First-principles data

Q: What does LAK on r²SCAN geometries give for an O atom (bonded to 1 Ga and 3 Zn; 3.57 Å from the defect) at interstitial H (charge +1; as a hydroxyl; nearest metals Zn at 2.3 Å, Ga at 2.6 Å, Ga at 2.7 Å, In at 2.9 Å and Zn at 2.9 Å) in amorphous In-Ga-Zn oxide (In:Ga:Zn = 1:1:4) (remark: such values missed their lab check; a learned potential made the glass; the sign means little, as η is near 1)?
A: The ¹⁷O quadrupolar coupling constant C_Q is 3.32 MHz.

Task: estimate the HSE06 hybrid DFT result for Si on La's site next to interstitial O in hexagonal La2O3 in P-3m1 (charge 0, spin 1/2, about C1 symmetry, nucleus: La with 8 O at 2.40 to 2.80 Å, 2.79 Å from the atom with the most spin, mean of 2 alike) (remark: this charge is never the stable one; the isotropic part lacks core polarization).
Answer: smallest-magnitude principal value of the HFC tensor A(¹³⁹La) -17.3 MHz, middle eigenvalue of the ¹³⁹La hyperfine interaction tensor (ordered by absolute value) -17.8 MHz and principal ¹³⁹La hyperfine coupling of largest magnitude -21.9 MHz

Q: What does ωB97M-V/SMD//B3LYP-D4 give for the third transition state for Hf–O bond cleavage in Hf(OH)$_2$F-OHf(OH)$_3$ (HfO$_2$ cluster model) by H$_3$PO$_4$ in water (3 further explicit waters, etchant at 1 mol/L, a path on which the metal first binds the new group; at this point: Hf-O breaks)?
A: The Wiberg bond index of the Hf–O bond to the leaving group is 0.04 and the IAO-derived partial atomic charge on the O being displaced is -0.79 e.

Q: What does rev-vdW-DF2//r²SCAN+rVV10 give for the reaction O-H* + Mn(EtCp)2 → O-Mn(EtCp)* + EtCpH (first ligand exchange) on hydroxylated monoclinic HfO$_2$($\bar{1}$11) with 2.3×10¹⁴ cm⁻² terminal and 2.3×10¹⁴ cm⁻² bridging OH groups (in-plane supercell area 1.31 nm²) (remark: r2SCAN+rVV10 missed its lab check on barriers; a lower path may exist; crowded by its periodic images)?
A: The activation energy from the adsorbed state is 0.50 eV and the barrier for the back reaction of the adsorbed products is 0.56 eV.

Task: estimate the rev-vdW-DF2//r²SCAN+rVV10 result for the reaction RuCp2 → Ru(C5H5)* + C5H5* (dissociative adsorption) on Ru(0001) clean surface (in-plane supercell area 1.01 nm²) (remark: r2SCAN+rVV10 missed its lab check on barriers; a higher saddle may lie on the way; crowded by its periodic images; the saddle covers only a later part of the step; the saddle covers only part of the step; the saddle may be that of another motion).
Answer: energy barrier of the reverse step 0.69 eV

Q: What does optB88-vdW//rev-vdW-DF2 give for Ni(CH$_2$CHCH$_2$)$_2$(ads) → Ni(CH$_2$CHCH$_2$)(CH$_2$CHCH)(ads) + H(ads) on Ni-terminated δ-Ni$_2$Si(100) (axes b < a < c), I-precovered at 4.8 nm⁻² (slab cell with a surface area of 1.05 nm²) (remark: the same calculation in rev-vdW-DF2 missed its lab check on clean surfaces' barriers)?
A: The energy of the activated complex relative to the reactant in the gas phase is -0.12 eV.

Task: estimate the r²SCAN on HSE06 geometries result for a pair made of P replacing Si and an O-site vacancy in zircon-type ZrSiO$_4$ (charge 0, spin 1/2, about Cs symmetry, nucleus: Si with 4 O at 1.62 to 1.63 Å, 7.3 Å from the atom with the most spin) (remark: the isotropic part lacks core polarization).
Answer: isotropic HFCC of ²⁹Si -8.72 MHz and ²⁹Si anisotropic hyperfine parameter b (with A∥ = a + 2b) -0.52 MHz

Q: What does HSE06 hybrid DFT give for Ga on Al's site next to Ge on Al's site in alpha-Al2O3 in R-3c (charge 0, spin 1/2, about C3 symmetry, nucleus: O with 4 Al at 1.84 to 1.99 Å, 4.19 Å from the atom with the most spin, mean of 3 alike) (remark: this charge is never the stable one)?
A: The ¹⁷O hyperfine coupling (A$_{xx}$ + A$_{yy}$ + A$_{zz}$)/3 is -5.73 MHz, the anisotropic part b of the ¹⁷O hyperfine interaction (A∥ = a$_{iso}$ + 2b) is -0.81 MHz, the ¹⁷O quadrupole coupling constant is 2.21 MHz, the electric field gradient asymmetry parameter is 0.75, the integrated spin magnetization in the atom's Voronoi volume is 0.005 electrons and the net s-electron spin within the atom's projector augmented-wave sphere is 0.001 electrons.

Task: estimate the rev-vdW-DF2 result for a subsurface N interstitial in NiAl(110) (Al/Ni termination) (10.0 N/nm² adlayer (7 per cell), weakest-bound atom placed in its most stable position at most 2.15 Å beneath the surface, all others adsorbed) (remark: the layer reconstructs the surface, and other reconstructions may be lower).
Answer: lowest of the three vibrational frequencies of N (host atoms fixed) 431 cm-1, N local vibrational mode (LVM) frequency, middle of three, host frozen 533 cm-1 and N vibrational frequency (highest of three modes, frozen lattice) 585 cm-1

Task: estimate the DD-RSH-CAM result for F replacing O in inverse spinel Zn$_2$SnO$_4$ in P4$_1$22 (at the 8d position surrounded by 3 Zn and 1 Sn atoms at 2.04 Å on average) (remark: this method missed its lab check).
Answer: highest stable charge state 1 e and lower limit of the stable charge states 0.00 e

Task: estimate the PBE0-D3(BJ)/SMD//B3LYP-D4 result for water attack on cluster-modeled Ga$_2$O$_3$ (GaF$_2$(H$_2$O)-OGa(OH)$_2$(H$_2$O)) with Ga-O bond rupture in aqueous solution (extra explicit H2O: 3, medium: pure water, reaction: hydrolysis) (remark: this method missed its lab check; includes the metal's uptake of water; the metal may hold too few waters; forms with a further bridge, which can be much lower, were left out).
Answer: Gibbs free energy of the product complex relative to the separated reactants at 25 °C -9.1 kJ/mol

Q: What does G0W0@ωB97X-D3(BJ)//ωB97X-D3(BJ) give for gaseous In(C5Me5)Me2 (name: dimethyl(pentamethylcyclopentadienyl)indium) (remark: not checked against measurements)?
A: The E$_B$ of occupied level 20 (numbered from the HOMO, degenerate levels grouped) is 23.5 eV, the E$_B$ of occupied level 21 (numbered from the HOMO, degenerate levels grouped) is 24.0 eV and the E$_B$ of occupied level 22 (numbered from the HOMO, degenerate levels grouped) is 26.3 eV.

Q: What does RPBE//r²SCAN+rVV10 give for the reaction S(g) → S(surface) on initially bare NiSi(010), in the setting Pnma, whose b is the shortest axis, after adsorbing 3.5 S per nm² (1.13 nm² cell) (remark: not checked against measurements; a rebuilt layer, which a real surface needn't reach; the starting surface has a lower form)?
A: The mean differential reaction energy over the range from zero to this coverage is -4.48 eV.

Q: What does ωB97M-V/C-PCM//B3LYP-D4 with no outer waters give for [Bi(H$_2$O)$_8$]³⁺(aq) + Br⁻(aq) ⇌ [BiBr(H$_2$O)$_7$]²⁺(aq) + H$_2$O (remark: the same calculation in ωB97M-V/SMD missed its lab check)?
A: The base-10 logarithm of the binding constant K at 25 °C is 11.9.

Q: What does rev-vdW-DF2 give for an ordered monolayer of the sulfonic acid C4H10O3S (R-SO3H → RSO3* + H*, R = butyl, H* on a surface anion) on bare monoclinic ZrO$_2$(001) substrate (coverage 2.48 molecules nm⁻², 2 per surface cell) (remark: includes a rearrangement of the surface)?
A: The N$_{gauche}$ in the tails is 0 per cell, the mean number of adsorbate–substrate bonds is 2.5 per molecule and the average O–Zr bond length (molecule–surface) is 2.37 Å.

Q: What does HSE06 hybrid DFT give for an oxygen divacancy in low quartz (SiO$_2$) (total magnetization (μB): 1 for q = +1, 0 for q = 0, metastable minimum for q = 0) (remark: one charge is never the lowest (negative U); such values missed their lab check)?
A: The PL FWHM (0 K, electron capture, initial charge +1) is 0.64 eV and the spectral width of the emission at T = 0 K (h⁺ capture, initial q = 0) is 0.66 eV.

Task: estimate the r²SCAN with HSE06 band edges result for Mg replacing Bi in Aurivillius-phase SrBi$_2$Ta$_2$O$_9$ in Cmc2$_1$ (remark: a further charge may be stable; this method missed its lab check).
Answer: highest stable charge state 1 e and lower limit of the stable charge states -1 e

Task: estimate the HSE06 hybrid DFT result for an interstitial H atom near the interface of an Al$_2$O$_3$ layer on Ge(001) (0.2 Å into the Ge from interface 1, the upper (001) face of Ge against Al2O3, bonded to 1 O at charge +1, bonded to 1 Ge at charge -1, Fermi level at the VBM of Ge, against H2 molecules) (remark: one site in one model; not checked against measurements).
Answer: formation energy, charge state -1 0.75 eV

Q: What does DFT-LDA give for P21/c Hf$_{0.75}$Zr$_{0.25}$O$_2$ with 3.12% of the cations replaced by Ge (relaxed lattice parameters and positions (zero stress), one Hf$_{23}$Zr$_8$GeO$_{64}$ SQS, no configurational averaging) (remark: not checked against measurements)?
A: The shortest pseudocubic lattice parameter is 5.051 Å, the middle pseudocubic lattice parameter is 5.130 Å and the longest pseudocubic lattice constant is 5.233 Å.

Q: What does r²SCAN+rVV10 give for a P adatom on Pd(111) (remark: not checked against measurements; the slab's magnetism may be an artefact)?
A: The adatom adsorption energy, E$_{ads}$ = E(slab+atom) − E(slab) − E(atom) is -5.495 eV.

Task: estimate the r²SCAN+rVV10 result for the reaction Zr-O + HBr → Zr-Br + H-O of one molecule with one Zr-O bond in vitreous Zr$_2$Al$_2$O$_7$ (at one 2.15 Å bond picked for a low transition state, with the attacked Zr bonded to 7 O, and the leaving O to 2 Al and 1 Zr at angles of 103° and 129° to the bond, before the molecule comes) (remark: a learned potential made the glass).
Answer: partial charge of the attacked zirconium from Bader analysis 2.66 e and atoms-in-molecules (AIM) net charge of the leaving oxygen -1.58 e

Task: estimate the harmonic transition-state theory on optB88-vdW//rev-vdW-DF2 result for the dissociation of adsorbed CHCOH into adsorbed CHCO and H on Rh(100) (remark: the same calculation in rev-vdW-DF2 missed its lab check on barriers).
Answer: log10 of the forward rate constant in s⁻¹ at 200 °C 3.8, log10 of the forward rate constant in s⁻¹ at 300 °C 5.5, log10 of the forward rate constant in s⁻¹ at 400 °C 6.7, 300 °C reverse rate constant per site at unit coverages, log10(k/s⁻¹) 4.4 and base-10 logarithm of the reactive sticking coefficient at 300 °C 0.0

Q: What does HSE06 on r²SCAN geometries give for a Zn atom (bonded to 4 O; 3.60 Å from the defect) at an O vacancy holding one H (charge -1; as H on metal; the missing O was bonded to 2 In and 1 Zn; nearest metals In at 1.7 Å, Zn at 1.8 Å, In at 2.6 Å, Zn at 2.8 Å and In at 3.0 Å) in amorphous indium zinc oxide with an atomic In:Zn ratio of 1:5 (remark: such values missed their lab check; a learned potential made the glass; it may ionize in a larger cell; metals trap two of the electrons, and in HSE06 such forms are almost never as stable as charge +1)?
A: The ⁶⁷Zn quadrupole coupling C_Q (eQV_zz/h) is 17.3 MHz.

Task: estimate the r2SCAN meta-GGA result for a S-site vacancy in zinc-blende ZnS in F$\bar{4}$3m (N↑ − N↓ equivalent to 0 μB at q = +2 and 1 μB at q = +1) (remark: one charge is never the lowest (negative U); such values missed their lab check).
Answer: spectral width of the emission at T = 0 K (h⁺ capture, initial q = +1) 0.29 eV